Computed values

With r2SCAN ΔSCF, we obtain for a carbon dopant on a boron site paired with a beryllium dopant on a boron site (C_B–Be_B) in c-boron nitride (charge 0, atom: Be with 4 N at 1.64 to 1.68 Å, part of the defect) (remark: such values missed their lab check, which had only other elements) a core-level Be 1s binding-energy shift (relative to Be on B's site at charge -1) of 0.80 eV. With PBEsol ΔSCF on r2SCAN geometries, we obtain for a beryllium interstitial defect paired with a beryllium dopant on a gallium site (Be_i–Be_Ga) in hexagonal gallium(III) nitride (charge +1, atom: Be with 3 N at 1.59 to 1.77 Å and 1 Be at 1.90 Å, part of the defect) (remark: such values missed their lab check, which had only other elements) a core-level Be 1s binding-energy shift (relative to Be on Ga's site at charge -1) of 1.49 eV. With r2SCAN ΔSCF, we obtain for an indium dopant on a gallium site paired with a beryllium dopant on a gallium site (In_Ga–Be_Ga) in beta-gallia (charge -1, on the Ga site with 4 O at 1.84 to 1.87 Å and the Ga site with 6 O at 1.94 to 2.07 Å, atom: Be with 4 O at 1.65 to 1.80 Å, part of the defect) (remark: such values missed their lab check, which had only other elements) a core-level Be 1s binding-energy shift (relative to Be on Ga's site at charge -1) of -0.07 eV. With r2SCAN ΔSCF, we obtain for a substitutional germanium dopant paired with a substitutional beryllium dopant (Ge_C–Be_C) in diamond (carbon) (charge 0, atom: Be with 6 C at 1.62 to 1.97 Å and 1 Ge at 1.98 Å, part of the defect) (remark: such values missed their lab check, which had only other elements; one k-point can split like atoms by about 0.3 eV) a core-level Be 1s binding-energy shift (relative to Be on C's site at charge -2) of 6.33 eV.